Computed values

When n-type carriers in ZnInGaO4 in R3m, No. 160 is calculated with r²SCAN+SOC, the 300 K Seebeck coefficient when doped to 1e+18 carriers per cubic centimeter is -305 μV/K, the 300 K Seebeck coefficient when doped to 1e+19 carriers per cubic centimeter is -129 μV/K and the 300 K Seebeck coefficient when doped to 1e+20 carriers per cubic centimeter is -34 μV/K. We ran r2SCAN on SiB3 in Imma, No. 74 and found that its mass-specific heat capacity at 300 K is 0.881 J g⁻¹ K⁻¹. When ZnIn2Se2S2 in C2 is calculated with r2SCAN (remark: signs depend on the cell's orientation), the SHG tensor component d16 is -30.7 pm/V, the SHG tensor component d23 is 25.3 pm/V, the SHG tensor component d22 is -2.05 pm/V and the SHG tensor component d14 is -0.97 pm/V. We ran r2SCAN on SrVHTeO6 in P21/c, No. 14 (T = 300 K) and found that its lattice thermal conductivity κ_L in the a direction is 1.2 W m-1 K-1, its b-axis lattice thermal conductivity is 2.4 W m-1 K-1 and its lattice thermal conductivity along the c axis is 1.1 W m-1 K-1.